Simulation summary

RPBE//rev-vdW-DF2 run on the reaction CH3OH* → CH2OH* + H* on Ru(0001) precovered with 2.9 CH2CHCH2 per nm², 1.02 nm² cell finished: activation barrier from the adsorbed reactant = 1.35 eV, reverse activation barrier from the separately adsorbed products = 0.85 eV
transition-state theory on r2SCAN+rVV10 run on Hf2Si2O5N2 glass, one He atom, at one cell's bottleneck, in a ring of 2 Hf, 2 Si, 1 N and 3 O atoms, centred 1.87 Å from the nearest atom of the undisturbed glass, closest contact He to O 2.06 Å (remark: not checked against measurements; a learned potential made the glass; uncertain by an order of magnitude or more; a real film may be far more permeable) finished: log10 of the permeability in mol/(m s Pa) (that cell's, dilute gas, 25 °C) = -37.4, log10 of the permeability in mol/(m s Pa) (that cell's, dilute gas, 200 °C) = -28.6, log10 of the permeability in mol/(m s Pa) (that cell's, dilute gas, 400 °C) = -24.1, log10 of the permeability in mol/(m s Pa) (that cell's, dilute gas, 900 °C) = -19.6
r2SCAN+rVV10 run on HSi[N(CH3)2]3 adsorbed on the bare (111) surface of Pd, undissociated, 0.95 molecules/nm² (remark: this method missed its lab check; partly dissociated, with a bond stretched by over 18%; at best metastable, as a reacted form is lower in r2SCAN+rVV10) finished: adsorption energy (negative if bound) = -1.92 eV
GGA-PBEsol run on ZrN in Fm-3m, compressive loading in the [100] direction, uniaxial stress state finished: true compressive stress (at 12% compressive strain) = 130.7 GPa
RPBE run on a single Zr adatom on Mo(100) (remark: the same calculation in r2SCAN+rVV10 missed its lab check on metal adatoms) finished: adsorption energy from the free atom (negative if bound) = -6.240 eV
r²SCAN run on N-decorated O vacancy near the interface of amorphous Hf0.5Zr0.5O2 on amorphous SiO2, 1.2 Å into the a-Hf0.5Zr0.5O2 from interface 1 (remark: one site in one model; a nearby site is lower; a lower state of another sort isn't counted; a lower structure may be missing; not checked against measurements) finished: passivation reaction energy (negative if exothermic) exchanging atoms with N2 molecules (Fermi level at mid-gap of amorphous Hf0.5Zr0.5O2) = -0.08 eV, passivation reaction energy (negative if exothermic) from NH3, releasing 3/2 H2 (Fermi level at mid-gap of amorphous Hf0.5Zr0.5O2) = 0.91 eV
HSE run on zircon (ZrSiO4), point defect N_{O}, net spin moment: 0 μB for charge +5, 1 μB for charge +4, metastable defect configuration for charge +4 (remark: it has rearranged away from the named sites; the same atoms are lower as another defect; a lower electronic state was found; an unsure charge correction; one vibration describes it poorly; such values missed their lab check) finished: Huang Rhys factor (charge +5, from the geometry of charge +4) = 51, effective phonon energy (charge +5, along the +5/+4 configuration coordinate) = 68 meV, Huang Rhys factor (charge +4, from the geometry of charge +5) = 6.0, effective phonon energy (charge +4, along the +5/+4 configuration coordinate) = 61 meV, emission width at 0 K (electron capture at charge +5) = 0.41 eV
RPBE//r2SCAN+rVV10 run on dimerized Ge(100)-(2×1) surface with one Cl per dimer atom, after 1.6 O/nm² are adsorbed, reaction O(g) → O(surface), lateral cell area of 1.28 nm² (remark: r2SCAN+rVV10 missed its lab check on metals; a rebuilt layer, which a real surface needn't reach) finished: mean reaction energy (from zero up to this coverage) = -4.75 eV
r²SCAN run on amorphous In-Zn oxide (In:Zn = 1:2), O atom (bonded to 1 In and 3 Zn; 3.18 Å from the defect) at an O vacancy (charge +2; the missing O was bonded to 2 In and 1 Zn; nearest metals In at 2.1 Å, Zn at 2.2 Å, In at 2.3 Å, Zn at 2.6 Å and Zn at 3.2 Å) (remark: not checked against measurements; a learned potential made the glass; without the cell's charged background, about 0.2 eV higher per unit of positive charge; with the core hole its sign may differ) finished: initial-state O 1s binding-energy shift (relative to its element's mean in the defect-free film) = 0.41 eV, initial-state O 1s binding-energy shift (relative to the same atom without the defect) = 0.15 eV
r2SCAN+rVV10 run on hydroxylated m-HfO2(001) slab with 7.6 bridge-bonded OH per nm² of surface, F atom (bonded to Xe, and to Hf of the surface) of intact adsorbed XeF2, surface coverage 0.95 nm⁻² (remark: at best metastable, as a reacted form is lower) finished: bond length F-Xe = 2.08 Å, bond length F-Hf (to the surface) = 2.35 Å, height above the adsorbate-free surface's top heavy atom = 0.9 Å
HSE run on a Si dangling bond (backed by two Si and one O) with added H near the interface of Hf0.5Zr0.5O2/SiO2 on Si(001), 0.6 Å into the Si from interface 1, the upper (001) face of Si against SiO2 (remark: one site in one model; a lower structure may be missing; this method missed its lab check) finished: passivation reaction energy (negative if exothermic) exchanging atoms with H2 molecules (Fermi level at mid-gap of Si) = -1.25 eV
harmonic transition-state theory on optB88-vdW//rev-vdW-DF2 run on reaction Ti(CH3NCH2)* → Ti* + CH3NCH2* on Si/Ti-terminated C54-TiSi2(131) (axes a < b < c) (remark: the same calculation in rev-vdW-DF2 missed its lab check on barriers; no saddle was found on the path) finished: log10 of the forward rate constant in s⁻¹ (200 °C) = 5.9, log10 of the forward rate constant in s⁻¹ (300 °C) = 7.2, log10 of the forward rate constant in s⁻¹ (400 °C) = 8.2, log10 of the backward rate constant in s⁻¹ (300 °C, per site at unit coverages) = 11.7
r²SCAN run on an extra H atom in amorphous W2C, in one cell, at the most stable site, with nearby atoms W 1.88, W 1.93, W 2.00 Å away, without zero-point energy (remark: not checked against measurements; a learned potential made the glass) finished: solution energy at the most stable site (per atom, from H2 gas) = 0.01 eV
r²SCAN run on Ga-Zn-O in the amorphous phase (Ga:Zn at. ratio 1:1), Zn atom (bonded to 4 O; 3.36 Å from the defect) at interstitial H (charge +1; as a hydroxyl; nearest metals Ga at 2.4 Å, Zn at 2.6 Å, Ga at 3.2 Å, Zn at 3.4 Å and Zn at 3.6 Å) (remark: such values missed their lab check; a learned potential made the glass; includes a lasting rearrangement of the glass) finished: quadrupole coupling C_Q of ⁶⁷Zn = 20.3 MHz, field-gradient asymmetry η = 0.55
RPBE//rev-vdW-DF2 run on Al(C2H5)2Cp adsorbed on Al-terminated Ni2Al3(10-11) (remark: the same calculation in rev-vdW-DF2 missed its lab check; an adsorbate's ring lies on the surface, and has nearly left its metal; some starts fell apart, so it may be short-lived) finished: formation energy (against Al(C2H5)2Cp(g)) = -0.53 eV, formation energy (against Al(s), CH4(g) and H2(g)) = 9.21 eV
PBE0-D3(BJ)//ωB97X-D3(BJ) run on gas-phase protolytic release of cyclopentadiene from CpTa(CO)4 by N2H4, leaving Ta(NH2NH)(CO)4 (remark: the same calculation in ωB97M-V missed its lab check on activation energies; the saddle lies below the separated products) finished: activation enthalpy at 298 K (from separated reactants, singlet path) = 111.1 kJ/mol